Task: estimate the rev-vdW-DF2 result for the band of the antisymmetric Hf-O stretch of O bonded to three Hf (mixed with the skeletal bend at Hf bonded to seven O; one mode per cell) at the reacting site after the step O-H* + HfI4 → O-HfI3* + HI on hydroxyl-terminated monoclinic HfO$_2$($\bar{1}$11) with 2.3 terminal and 2.3 bridged OH per nm² (1.3 nm² cell) (remark: the product may have lower forms).
Answer: bond length averaged over the stretching bonds 2.000 Å

Q: What does ωB97M-V//ωB97X-D3(BJ) give for gaseous Y(SH) (name: (sulfanyl)yttrium)?
A: The change in cation energy upon geometry optimization from the neutral structure is -0.02 eV and the change in anion energy upon geometry optimization from the neutral structure is -0.08 eV.

Task: estimate the PBEsol ΔSCF on HSE06 geometries result for a Si atom (bonded to 3 O at 1.61 to 1.63 Å and 1 Se at 2.22 Å; bonded to the added Se; 1.7 Å into the amorphous SiO2 from the interface) at an N dangling bond (backed by two Si) with Se in place of the N (charge 0; 2.1 Å into the amorphous SiO2 from the interface) in a stack of nitrided SiO2 on Si(001) (remark: atoms' shifts narrowly missed their lab check; one small model of the interface; the frozen core made Si's shifts 12% too large in test molecules; includes this model's interface dipole).
Answer: ΔBE(Si 2p) vs. the interior mean of defect-free Si 3.06 eV, initial-state contribution to the Si 2p core-level shift relative to the mean line position inside the defect-free Si 1.57 eV and final-state component of the Si 2p CLS (vs. defect-free Si interior average) 1.49 eV

Task: estimate the transition-state theory on rev-vdW-DF2//r²SCAN+rVV10 result for H2O adsorbed on a full inhibitor layer of acetic acid (bound by AcOH + NH2* → C2H3O2* + NH3; 4.3 per nm²) on amorphous Si$_3$N$_4$ with surface densities of 4.3 NH$_2$ and 4.3 NH per nm² (1.16 nm² cell, gas at 10 Pa) (remark: r2SCAN+rVV10 missed its lab check on layers' densities and losses; one patch of a glass that a learned potential made; the slab has a lower form).
Answer: log10 of the equilibrium fractional coverage by the intact molecule at 250 °C, ignoring reactions -6.8

Q: What does harmonic transition-state theory on RPBE//rev-vdW-DF2 give for the reaction MoCl4* → MoCl3* + Cl* on Mo(110) precovered with 5.3 H per nm² (1.12 nm² cell) (remark: it may split as it lands; the barrier may be too low, as DFT didn't follow the whole path; may be too fast, as any rise to the separated fragments isn't counted)?
A: The log10 k$_f$(200 °C) in s⁻¹ is 9.0, the log10 k$_f$(300 °C) in s⁻¹ is 9.6 and the log10 k$_f$(400 °C) in s⁻¹ is 10.0.

Task: estimate the scalar-relativistic r²SCAN result for a pair of neutral In and Pt atoms in vacuum (lowest electronic state found, relative to the separate atoms) (remark: not checked against measurements; lacks spin-orbit coupling, which matters here).
Answer: pair interaction energy at an interatomic distance of 1.1 Å 195.0 eV, pair interaction energy at an interatomic distance of 1.2 Å 125.8 eV, pair interaction energy at an interatomic distance of 1.3 Å 81.26 eV, pair interaction energy at an interatomic distance of 1.4 Å 51.68 eV, pair interaction energy at an interatomic distance of 1.5 Å 31.97 eV and pair interaction energy at an interatomic distance of 1.6 Å 19.04 eV

Task: estimate the r2SCAN result for Ni_Ru at the ISF on the (111) plane in Ru (ruthenium) [No. 225] (remark: not checked against measurements).
Answer: segregation energy at the site closest to the fault plane (negative = bound) 0.221 eV and segregation energy at the lowest-energy site near the fault (negative = bound) -0.033 eV

Task: estimate the r²SCAN+rVV10 on rescaled r²SCAN geometries result for a H interstitial (H$_{\mathrm{i}}$) in RuSi (ruthenium monosilicide) [No. 221] (under 1 bar of H2, if no compound forms) (remark: not checked against measurements).
Answer: base-10 logarithm of the solid solubility of hydrogen at 100 °C in atoms per matrix atom -28.8, base-10 logarithm of the solid solubility of hydrogen at 400 °C in atoms per matrix atom -17.2 and base-10 logarithm of the solid solubility of hydrogen at 800 °C in atoms per matrix atom -11.8

Task: estimate the PBEsol result for CsCu$_4$S$_3$ [No. 123] (r2SCAN structure).
Answer: Sharvin conductance per unit area through the (001) plane 0.0774 ×10¹⁵ S/m², Sharvin conductance per unit area through the (100) plane 0.310 ×10¹⁵ S/m², Sharvin conductance per unit area through the (110) plane 0.297 ×10¹⁵ S/m², Sharvin conductance per unit area through the (101) plane 0.292 ×10¹⁵ S/m² and Sharvin conductance per unit area through the (111) plane 0.288 ×10¹⁵ S/m²

Task: estimate the B2GP-PLYP-D3(BJ)//ωB97X-D3(BJ) result for the gas-phase EI fragmentation MoOBr$_2$ + e⁻ → [MoBr$_2$]⁺ + O + 2e⁻ (remark: not checked against measurements).
Answer: thermodynamic threshold energy at 0 K 15.21 eV

Q: What does PBEsol give for C (carbon) [No. 227] (in uniaxial strain normal to (111), lateral lattice held)?
A: The true stress at 1.2% tensile strain is 14.0 GPa, the true stress at 3% tensile strain is 33.0 GPa, the true stress at 6% tensile strain is 58.9 GPa, the true stress at 9% tensile strain is 77.4 GPa, the true stress at 12% tensile strain is 87.7 GPa and the true stress at 13.1% tensile strain is 88.4 GPa.

Q: What does HSE06 give for an O vacancy with added N near the interface of amorphous Al2O3 on amorphous InGaZnO4 (5.1 Å into the amorphous Al2O3 from interface 2) (remark: one site in one model; a metastable level; includes a wider rearrangement of the stack; this method missed its lab check)?
A: The E$_t$ − E$_v$ (+3/+2), a-InGaZnO$_4$ is 1.77 eV.